First-principles data

Within optB86b-vdW, BaCu2Al (space group R-3m) (ε_[0001] = +2.25%, uniaxial) is found to have an electronic density of states near the Fermi level (within about 0.2 eV) of 0.516 states/eV per atom and an average electron speed at the Fermi level of 5.757 10⁵ m/s.

Zr3MoCN3 (space group Amm2) was studied in r2SCAN, where its electronic density of states near the Fermi level (within about 0.2 eV) equals 0.329 states/eV per atom.

Within r2SCAN, marcasite-type ruthenium dinitride (pressurized to 3 GPa) is found to have an electronic density of states near the Fermi level (within about 0.2 eV) of 0.336 states/eV per atom.

Zr2CSb (space group R-3m) was studied in HSE06, where its electronic density of states near the Fermi level (within about 0.2 eV) equals 0.439 states/eV per atom and its average electron speed at the Fermi level equals 6.021 10⁵ m/s.

W4Nb3Mo (space group Cm) (under biaxial strain of +1.5% in the (001) plane, other dimensions fixed) was studied in HSE06, where its electronic density of states near the Fermi level (within about 0.2 eV) equals 0.436 states/eV per atom, its elastic strain energy equals 13.27 meV/atom and its average in-plane normal stress (+ tensile, − compressive) equals 8.296 GPa.

Rh3Ag (space group Cmmm) (lattice fixed to that of Pd3Ag) was studied in rev-vdW-DF2, where its electronic density of states near the Fermi level (within about 0.2 eV) equals 1.897 states/eV per atom and its average electron speed at the Fermi level equals 2.826 10⁵ m/s.

Within LDA, Ta3W2N5 (space group P-6m2) (lattice fixed to that of Ta3Nb2N5) is found to have an electronic density of states near the Fermi level (within about 0.2 eV) of 0.374 states/eV per atom.

GeCu3 (space group P63/mmc) was studied in LDA, where its electronic density of states near the Fermi level (within about 0.2 eV) equals 0.269 states/eV per atom.

Y6O (space group P-31m) was studied in HSE06, where its electronic density of states near the Fermi level (within about 0.2 eV) equals 1.154 states/eV per atom.

karelianite (vanadium(III) oxide) (-2% (10-10) biaxial strain) was studied in PBEsol, where its electronic density of states near the Fermi level (within about 0.2 eV) equals 0.360 states/eV per atom, its near-E_F spin polarization equals 37.79 %, its maximum spin magnetic moment on a single atom equals 0.843 μB, its elastic strain energy equals 9.578 meV/atom and its average in-plane normal stress (+ tensile, − compressive) equals -7.700 GPa. In the lab, unstrained V2O3 (R-3c) shows an ordered moment of 1.2 μB (for V).

Within r2SCAN, ordered GaP0.5Sb0.5 (space group R3m) (under uniaxial strain of +2.4% in the [0001] direction, other dimensions fixed) is found to have an electronic density of states near the Fermi level (within about 0.2 eV) of 0.022 states/eV per atom, an elastic strain energy of 6.060 meV/atom and a uniaxial stress σ (positive in tension) of 3.247 GPa.

Within r2SCAN, SrCaAu2Ga2 (space group P-3m1) (ε_[1-100] = +0.75%, uniaxial) is found to have an electronic density of states near the Fermi level (within about 0.2 eV) of 0.497 states/eV per atom, an elastic strain energy of 0.387 meV/atom and a uniaxial stress σ (positive in tension) of 0.786 GPa.

Within r2SCAN+D3(BJ), WRu3Si4 (space group R3) (lattice fixed to that of WRu3Ge4) is found to have an electronic density of states near the Fermi level (within about 0.2 eV) of 0.594 states/eV per atom.

Nb8Ag (space group I4/mmm) (+1% (001) biaxial strain) was studied in MVS, where its electronic density of states near the Fermi level (within about 0.2 eV) equals 0.942 states/eV per atom.

Within optB88-vdW, YTiPdCu (space group F-43m) is found to have an electronic density of states near the Fermi level (within about 0.2 eV) of 1.317 states/eV per atom, an average electron speed at the Fermi level of 2.497 10⁵ m/s, a near-E_F spin polarization of 36.34 % and a maximum spin magnetic moment on a single atom of 0.696 μB.

Within LDA, Cd2SnSiAs4 (space group I-42m) (ε_[100] = +2.4%, uniaxial) is found to have an electronic density of states near the Fermi level (within about 0.2 eV) of 0.098 states/eV per atom, an elastic strain energy of 2.228 meV/atom and a uniaxial stress σ (positive in tension) of 1.187 GPa.

Within HSE06, YCu4Zn2 (space group I4/mmm) is found to have an electronic density of states near the Fermi level (within about 0.2 eV) of 0.367 states/eV per atom.

TiRhNiAl (space group F-43m) was studied in r2SCAN+rVV10, where its electronic density of states near the Fermi level (within about 0.2 eV) equals 0.811 states/eV per atom and its average electron speed at the Fermi level equals 2.973 10⁵ m/s.

Nb6WAl (space group Pm-3) was studied in HSE06, where its electronic density of states near the Fermi level (within about 0.2 eV) equals 0.660 states/eV per atom.

V8Rh (space group I4/mmm) was studied in HSEsol, where its electronic density of states near the Fermi level (within about 0.2 eV) equals 0.775 states/eV per atom.

Ti2CoGe (space group F-43m) was studied in LDA, where its electronic density of states near the Fermi level (within about 0.2 eV) equals 0.665 states/eV per atom, its average electron speed at the Fermi level equals 1.448 10⁵ m/s, its near-E_F spin polarization equals 29.30 % and its maximum spin magnetic moment on a single atom equals 1.642 μB.

In2Ga3As3Bi2 (space group R3m) was studied in PBEsol, where its electronic density of states near the Fermi level (within about 0.2 eV) equals 0.127 states/eV per atom.

PdNi2Al (space group P4/mmm) was studied in HSE06, where its electronic density of states near the Fermi level (within about 0.2 eV) equals 0.235 states/eV per atom, its near-E_F spin polarization equals 7.12 %, its shear modulus (VRH average) equals 64.11 GPa, its E_Hill equals 169.0 GPa, its single-crystal elastic constant C11 equals 224.5 GPa and its single-crystal elastic constant C12 equals 182.4 GPa.

Within r2SCAN+SOC, Sn2SiGe2 (space group R3m) (at 8 GPa) is found to have an electronic density of states near the Fermi level (within about 0.2 eV) of 0.107 states/eV per atom.